Si₄Ti₃W (Pmm2, #25), uniaxially strained by -1.5% along [001], zero transverse strain / GGA-PBEsol (remark: doubtful: the average over energy may be far from the value at the Fermi level itself, and can even change the other way) / density of electronic states g(E) within roughly 0.2 eV on either side of the Fermi level 0.474 states/eV per atom
TaWIr3Cu (R3m) / GGA-PBE / density of electronic states g(E) within roughly 0.2 eV on either side of the Fermi level 0.851 states/eV per atom
In₃N₄Zr (Pm3̄m, #221) / LDA / density of electronic states g(E) within roughly 0.2 eV on either side of the Fermi level 0.263 states/eV per atom
CsCl-type RuZr, P = 10 GPa / MS2 / density of electronic states g(E) within roughly 0.2 eV on either side of the Fermi level 0.274 states/eV per atom / mean carrier speed at the Fermi energy 7.451 10⁵ m/s